Y3SnSb4 (space group Pm-3m, No. 221) by DFT-r2SCAN (remark: doubtful: the cell and its end members may not have kept one structure) -> mixing enthalpy with respect to Fm-3m SnSb and Fm-3m YSb 69.27 meV atom⁻¹
YSn3Sb4 (space group Pm-3m, No. 221) by DFT-HSE06 (remark: doubtful: it includes the strain energy of another functional's geometry) -> mixing enthalpy with respect to Fm-3m SnSb and Fm-3m YSb 92.17 meV atom⁻¹